Crystal	Symmetry	Case	Method	Remark	Result
zircon (ZrSiO4)	-	vacancy–yttrium defect pair (V(O)–Y(Zr)), charge 0, spin 1/2, about Cs symmetry, nucleus: Zr with 8 O at 2.11 to 2.28 Å, 3.66 Å from the atom with the most spin	HSE06 hybrid DFT	this charge is never the stable one; the isotropic part lacks core polarization	axial ⁹¹Zr hyperfine coupling b (A∥ = a + 2b) -2.29 MHz
F⁻-induced Si–Ge bond scission in the SiGe model cluster Si(OH)3-Ge(GeH3)3 in water	-	associative pathway, 3 additional explicit waters, etchant concentration 1 mol/L	ωB97M-V/SMD//B3LYP-D4	this method missed its lab check; the change with temperature is unreliable; ωB97M-V's barriers for Ge and SiGe are far above those from measured etch rates	Gibbs energy barrier at 80 °C (largest rise from the reactants or any minimum reached first) 50.4 kJ/mol; log10 of the Eyring rate per bond in s⁻¹ (80 °C, 1 mol/L of etchant) 5.4
α-Al2O3	R-3c	zinc–fluorine defect pair (Zn(Al)–F(O)), charge -1, spin 1/2, about C1 symmetry, nucleus: O with 4 Al at 1.85 to 2.02 Å, 3.1 Å from the atom with the most spin	r2SCAN on HSE06 geometries	this charge is never the stable one; in a test radical the isotropic part was over 25% off the all-electron value	isotropic ¹⁷O hyperfine coupling a -114 MHz; axial ¹⁷O hyperfine coupling b (A∥ = a + 2b) -6.60 MHz
clean rutile SnO2(110)	-	ordered monolayer of the thiol C11H24S (R-SH → RS* + H*, R = undecyl, H* on a surface anion), packing density 4.66 molecules/nm², 2 per supercell	BEEF-vdW on rev-vdW-DF2 geometries	this kind of calculation missed its lab check; sensitive to the slab's thickness; such changes were mostly too negative; may be far off, as the layer closes the slab's gap	change in work function on coating (the step in the vacuum level, with no band bending) -2.41 eV
InP	-	hydrogen in an interstitial position (H(i)), charge 0, spin 1/2, about C3v symmetry, nucleus: P with 1 H at 1.46 Å and 3 In at 2.57 Å, 3.02 Å from the atom with the most spin	HSE06 hybrid DFT	this charge is never the stable one; the isotropic part lacks core polarization	isotropic ³¹P hyperfine coupling a 285 MHz; axial ³¹P hyperfine coupling b (A∥ = a + 2b) -15.9 MHz
amorphous InGaO_x (In/Ga = 2/1)	-	O atom (neighbours Ga at 1.86 Å (which has 4 O), Ga at 1.89 Å (6 O), In at 2.17 Å (6 O)), undefected host, quenched structure no. 8, broadening width 1 eV, energies corrected to reproduce the experimental peak in ZnO	r2SCAN with half a core hole	such values missed their lab check; a learned potential made the glass	onset of the O K-edge absorption (where the cross-section reaches 0.25 Mb) 532.64 eV; centroid of the O K-edge absorption (over 528 to 548 eV) 539.08 eV; peak energy of the O K-edge absorption (1st of 2 peaks) 535.1 eV; peak energy of the O K-edge absorption (2nd of 2 peaks) 539.0 eV
Cl* on Co-precovered, Al/Co-terminated CoAl(110) (17.6 Co*/nm²)	-	surface cell area 0.91 nm²	rev-vdW-DF2	-	shortest bond from adsorbate Cl to surface Co 2.27 Å
zinc-blende ZnS	-	copper replacing zinc (Cu(Zn)), μ_tot(q = 0) = 1 μB, μ_tot(q = -1) = 0 μB	r2SCAN meta-GGA	such values missed their lab check	emission width at 0 K (electron capture at charge 0) 0.18 eV; emission width at 0 K (hole capture at charge -1) 0.17 eV
h-BN	P6_3/mmc	magnesium replacing boron (Mg(B)), μ_tot(q = 0) = 1 μB, μ_tot(q = -1) = 0 μB	DD-r2SCAN + one-dimensional multiphonon theory with HSE06 coupling	it has rearranged away from the named sites; from an extrapolated curve; other routes probably dominate; such values missed their lab check badly, and real capture can be far faster	direct multiphonon capture cross-section at 300 K (hole capture at charge -1) 1.1e-19 cm²
GaInZnO4	R3m	titanium replacing indium (Ti(In)), modeled as ordered, q = +1 defects at 1E20/cm³, 300 K, single-mode relaxation-time approximation, no phonon scattering by electrons or holes	r2SCAN + T-matrix and Boltzmann transport	this method missed its lab check on dopants that give free carriers; the defect's scattering is probably a little low; the real, disordered material conducts heat much less well	phonon mean free path (below which 50% of the heat is carried) 200 nm
fluorine-terminated (101) surface of α-cristobalite SiO2 with 4.9 F atoms/nm²	-	N atom (bonded to 2 C and Sn, and to Si of the surface) of intact adsorbed Sn(NMe2)4, 0.61 nm⁻² coverage	r2SCAN ΔSCF on r2SCAN+rVV10 geometries	not checked against measurements	core-level N 1s binding-energy shift (relative to N bonded to 2 C and Sn in gaseous Sn(NMe2)4) 1.99 eV; initial-state part of the N 1s shift (relative to N bonded to 2 C and Sn in gaseous Sn(NMe2)4) 2.79 eV; final-state (screening) part of the N 1s shift (relative to N bonded to 2 C and Sn in gaseous Sn(NMe2)4) -0.80 eV
aqueous cleavage of the Si-F bond of Si(OH)3-F by water (helped by F⁻)	-	associative pathway, 3 additional explicit waters, etchant concentration 1 mol/L	PBE0-D3(BJ)/SMD//B3LYP-D4	this method missed its lab check	Gibbs energy of the product complex relative to the separated reactants (25 °C) -0.3 kJ/mol
complex of one oxygen vacancy and 2 fluorine atoms near the interface of Si4O5N2 on Si(001)	-	0.6 Å into the a-Si4O5N2 from interface 1	r2SCAN meta-GGA	one site in one model; its depth differs with its charge; not checked against measurements	binding energy (positive if bound) relative to 2 free F atoms (charge 0 before and after) 11.63 eV; binding energy (positive if bound) relative to 2 free F atoms (Fermi level at the VBM of Si) 11.63 eV; binding energy (positive if bound) relative to 2 free F atoms (Fermi level at mid-gap of Si) 11.63 eV; binding energy (positive if bound) relative to 2 free F atoms (Fermi level at the CBM of Si) 11.63 eV
Ge(100)-(2×1), with one OH and one H on each dimer, and every OH on the same side of the row	-	N atom (in C4H13N2Si; bonded to 2 C and Si) of the adsorbed product of the step O-H* + SiH(NMe2)3 → O-SiH(NMe2)2* + HNMe2, coverage 0.78 per nm²	HSE06 ΔSCF on r2SCAN+rVV10 geometries	not checked against measurements; the product may have lower forms	core-level N 1s binding-energy shift (relative to N bonded to 2 C and Si in gaseous SiH(NMe2)3) -0.78 eV
monoclinic ZrO2	-	hafnium–fluorine defect pair (Hf(Zr)–F(O)), charge 0, spin 1/2, on the O site with 3 Zr at a mean 2.09 Å, about C1 symmetry, nucleus: Zr with 7 O at 2.04 to 2.28 Å, 3.37 Å from the atom with the most spin	HSE06 hybrid DFT	hardly checked against measurements for such a metal; much of the isotropic part may be the PAW potential's error; the isotropic part is numerically unsure by about 3 MHz; the orbital term is left out, and may be large; the isotropic part lacks core polarization	isotropic ⁹¹Zr hyperfine coupling a 9.89 MHz
a single Co adatom on Ir(110)	-	-	transition-state theory on PBEsol	the same calculation in r2SCAN+rVV10 missed its lab check on barriers	rate per path of hopping in the easiest direction (25 °C) 9.8 s⁻¹; rate per path of hopping in the easiest direction (100 °C) 1900 s⁻¹; rate per path of hopping in the easiest direction (250 °C) 730000 s⁻¹; rate per path of hopping in the easiest direction (400 °C) 2e+07 s⁻¹
Si(100)-(2×1), with one H on each dimer atom	-	loss peak (mostly the Si-H stretch of SiH bonded to three Si) in the infrared difference spectrum (after less before, reacting groups only, field normal to the surface, 20 cm-1 line width) of the step Si-H* + Mo(NtBu)2(NMe2)2 → Si-Mo(NtBu)2(NMe2)* + HNMe2, 1.2 nm² cell	r2SCAN+rVV10	the product may have lower forms	harmonic wavenumber 2160 cm-1
gaseous Nb(SiMe3)Cl4	-	name: tetrachloro(trimethylsilyl)niobium	ωB97M-V//ωB97X-D3(BJ)	-	Nb 4d share of the extra electron's orbital in the relaxed anion 75 %; Cl 3p share of the extra electron's orbital in the relaxed anion 20 %; share of the extra electron's orbital in the relaxed anion that lies outside the free atoms' occupied shells 5 %; root-mean-square radius of the extra electron's orbital in the relaxed anion 1.6 Å
bare W(110)	-	C atom (bonded to N and 2 C, and to W of the surface; C-N 1.41 Å, C-C 1.42 to 1.45 Å, C-surface W 2.20 Å) of intact adsorbed benzotriazole, coverage 0.88 per nm²	r2SCAN on r2SCAN+rVV10 geometries	-	Bader charge of C (ground state) 0.22 e; Bader charge of C (with the core hole, counting its charge) -0.88 e; adsorbate's gain of Bader electrons with the core hole (which overstates the charge transfer) 0.92
MgZnO2 (Pmc21) with Ce on 6.25% of the Mg sites (1.3×10²¹ cm⁻³)	-	ordered alloy, periodic array of neutral dopants, at the undoped r2SCAN lattice	r2SCAN meta-GGA	the same calculation in HSE06 missed its lab check; dopant states pin the Fermi level, so the carrier count is an estimate	change from spin-orbit coupling in the optical effective mass (undoped host with as many electrons in rigid bands) 0.0 %
Ga substituting for Hf near the a-HfO2/a-InGa3Zn2O8 interface	-	site in the amorphous HfO2 film, 1.9 Å off interface 1, CN = 6 (O)	HSE06 hybrid DFT	one site in one model; a metastable level; involves a charge at which the stack's own anions bond to each other; not converged with the cell's size; this method missed its lab check; includes rebonding	mass-weighted displacement ΔQ between the charge states (+1/0) 18.8 amu^½ Å
an As vacancy with added N near the interface of Al2O3 on cation-terminated In0.5Ga0.5As(001)	-	2.0 Å into the In0.5Ga0.5As from interface 1, the upper cation-terminated (001) face of In0.5Ga0.5As against Al2O3	HSE06 hybrid DFT	one site in one model	net spin moment (charge state 0) 0.00 μB; length of the N atom's shortest bond, to Ga (charge state 0) 1.902 Å; intrinsic atomic orbital (IAO) charge of the N atom (charge state 0) -0.90 e
β-Ga2O3	C2/m	magnesium–beryllium defect pair (Mg(Ga)–Be(Ga)), charge -1, spin 1/2, on the Ga site with 4 O at a mean 1.84 Å and the Ga site with 6 O at a mean 2.00 Å, about C1 symmetry, nucleus: Be with 4 O at 1.63 to 1.73 Å, part of the defect, 1.73 Å from the atom with the most spin	HSE06 hybrid DFT	-	net p spin on the atom (in its PAW sphere) -0.007 electrons
MoO2I2* dissociation to MoO2I* + I* on Al/Mo(110) with 14.3 Al atoms/nm²	-	surface cell area 1.12 nm²	optB88-vdW//rev-vdW-DF2	the same calculation in rev-vdW-DF2 missed its lab check on clean surfaces' barriers; it may split as it lands	activation barrier from the adsorbed reactant 0.38 eV
gaseous Ru(acac)2(cod)⁺	-	doublet, cation of: bis(acetylacetonato)(1,5-cyclooctadiene)ruthenium	ωB97X-D3(BJ)	-	zero-point energy 11.316 eV
gaseous Hf(NMe2)3(OSiH3)⁺	-	doublet, cation of: tris(dimethylamido)(siloxo)hafnium	ωB97X-D3(BJ)	-	largest N-Hf-O angle 117 degrees
shorted capacitor of wurtzite Al0.67Sc0.33N (0001) on Mo(110) and under Ti-ended TiN(111)	-	8 cation planes thick, ordered alloy with zigzag chains of the rarer cation, bcc Mo and rock-salt TiN strained to fit the film, abrupt single-domain model, polarized away from the top interface, planes counted from the interface that the polarization points away from	r2SCAN+rVV10	not checked against measurements; the top electrode is strained by up to 5.6%	density of states at the Fermi level in cation plane 7 0.012 per eV per cation; density of states at the Fermi level in cation plane 8 0.054 per eV per cation
reaction SiH3CH3* → CH3* + SiH3* on Si-terminated CoSi2(111) precovered with 5.4 CH3 per nm²	-	surface cell area 1.12 nm²	rev-vdW-DF2	this method missed its lab check on clean surfaces' barriers; the surface itself rearranges	activation barrier from the adsorbed reactant 1.81 eV; energy of the transition state relative to the gas-phase reactant 1.48 eV
amorphous In-Ga-Zn-O (In:Ga:Zn = 3:1:1)	-	metal with the most spin at an O vacancy holding one H (charge 0; with one electron trapped on metals)	HSE06 on r2SCAN geometries	not checked against measurements; a learned potential made the glass; this method's Ga and In couplings were 30 to 70% too small in two measured radicals; the isotropic part lacks core polarization; such forms are almost never the stable ones; most sites may ionize in a larger cell; some sites have a separate and much higher structure than the next lower charge's	isotropic ¹¹⁵In hyperfine coupling (mean over 8 sites where that is In) 3865 MHz; isotropic ¹¹⁵In hyperfine coupling (lowest of 8 sites where that is In) 2367 MHz; isotropic ¹¹⁵In hyperfine coupling (highest of 8 sites where that is In) 5025 MHz; scatter (1σ) of the isotropic ¹¹⁵In hyperfine coupling (over 8 sites where that is In) 1180 MHz
bare β-Si3N4(0001)	-	N atom (bonded to 2 C and Zr, and to Si of the surface; one of 3 alike) of intact adsorbed Zr(NMe2)4, coverage 0.67 per nm²	HSE06 ΔSCF on r2SCAN+rVV10 geometries	not checked against measurements; the surface is metastable, as it has a lower form; partly dissociated, with a bond stretched by over 18%	core-level N 1s binding-energy shift (relative to N bonded to 2 C and Zr in gaseous Zr(NMe2)4) 1.83 eV
gaseous TiCl3(acac)	-	name: (acetylacetonato)trichlorotitanium	G0W0@ωB97X-D3(BJ)//ωB97X-D3(BJ)	not checked against measurements	binding energy of occupied level 25 (counted from the highest, with levels of like energy grouped) 24.0 eV; binding energy of occupied level 26 (counted from the highest, with levels of like energy grouped) 24.4 eV; binding energy of occupied level 27 (counted from the highest, with levels of like energy grouped) 24.8 eV; binding energy of occupied level 28 (counted from the highest, with levels of like energy grouped) 25.7 eV; binding energy of occupied level 29 (counted from the highest, with levels of like energy grouped) 32.5 eV
amorphous-phase Al2SiO5	-	one Kr atom	rev-vdW-DF2 on r2SCAN+rVV10 geometries	not checked against measurements; a learned potential made the glass; in some cells counted from a lower form of the glass	solution energy at the lowest site (from the free gas, negative if bound, median over 5 cells) 0.66 eV